Calculated properties

We ran r2SCAN+U on FeMnO3 (space group R-3) and found that its crystal density is 5.21 g/cc, its E_hull (compound itself excluded from the hull) is 61 meV per atom and its density of states at the Fermi level is 0.35 per eV per atom. In the lab, FeMnO3 (bixbyite, Ia-3) shows a density of 4.945 g/cm³.
When KBiFeOsO6 (space group R3) is calculated with DFT-r2SCAN, the crystal density is 7.80 g/cc and the atomization energy per atom is 4.73 eV atom⁻¹.
We ran DFT-r2SCAN on WReCo2Si2 (space group Cmc21) and found that its crystal density is 12.80 g/cc, its E_hull (compound itself excluded from the hull) is -5 meV per atom, its atomization energy per atom is 6.06 eV atom⁻¹ and its density of states at the Fermi level is 0.29 per eV per atom.
When As4CsGaSi3 (space group Cm) is calculated with DFT-r2SCAN, the crystal density is 3.81 g/cc and the atomization energy per atom is 3.54 eV atom⁻¹.
We ran DFT-r2SCAN on B2HNb2Ni (space group P4/mbm) and found that its crystal density is 7.69 g/cc, its E_hull (compound itself excluded from the hull) is 24 meV per atom, its atomization energy per atom is 5.94 eV atom⁻¹ and its density of states at the Fermi level is 0.31 per eV per atom.
When LiHC2O4·H2O (space group P1) is calculated with r2SCAN+rVV10, the crystal density is 1.95 g/cc, the E_hull (compound itself excluded from the hull) is 49 meV per atom and the atomization energy per atom is 4.81 eV atom⁻¹.
We ran DFT-PBE on C5TiW4 (space group R-3m) and found that its crystal density is 13.54 g/cc, its E_hull (compound itself excluded from the hull) is 14 meV per atom, its atomization energy per atom is 8.09 eV atom⁻¹ and its density of states at the Fermi level is 0.21 per eV per atom.
We ran r2SCAN+U on O6Pb2TcTi (space group Amm2) and found that its crystal density is 8.64 g/cc and its E_hull (compound itself excluded from the hull) is 8 meV per atom.
When GaGe5Mn6Sc (space group P-6m2) is calculated with DFT-r2SCAN, the crystal density is 7.21 g/cc, the E_hull (compound itself excluded from the hull) is 15 meV per atom, the atomization energy per atom is 3.79 eV atom⁻¹ and the density of states at the Fermi level is 0.38 per eV per atom.
We ran r2SCAN+rVV10 on PbTe2Tl2 (space group R3m) and found that its crystal density is 8.25 g/cc, its E_hull (compound itself excluded from the hull) is 78 meV per atom and its atomization energy per atom is 2.90 eV atom⁻¹.
We ran DFT-PBE on Ag6La4O4Se5 (space group I4/mmm) and found that its crystal density is 7.06 g/cc, its E_hull (compound itself excluded from the hull) is -2 meV per atom and its atomization energy per atom is 4.72 eV atom⁻¹.
We ran r2SCAN+U on AsF5MnSr3 (space group P4/nmm) and found that its crystal density is 4.58 g/cc and its E_hull (compound itself excluded from the hull) is -94 meV per atom.
When CoO7PV (space group P21) is calculated with r2SCAN+U, the crystal density is 3.31 g/cc and the E_hull (compound itself excluded from the hull) is 162 meV per atom.
We ran DFT-r2SCAN on Co4Ge2TiV (space group P4/mmm) and found that its crystal density is 8.31 g/cc, its E_hull (compound itself excluded from the hull) is 15 meV per atom, its atomization energy per atom is 4.88 eV atom⁻¹ and its density of states at the Fermi level is 0.29 per eV per atom.
We ran r2SCAN+U on MnF2 (manganese difluoride) (space group Fd-3m) and found that its crystal density is 1.60 g/cc and its E_hull (compound itself excluded from the hull) is 234 meV per atom. When MnF2 (P42/mnm) is measured, the density is 3.98 g/cm³ (given as specific gravity).
When Fe3LiO8Os (space group Cm) is calculated with DFT-r2SCAN, the crystal density is 5.49 g/cc, the E_hull (compound itself excluded from the hull) is 152 meV per atom and the atomization energy per atom is 5.01 eV atom⁻¹.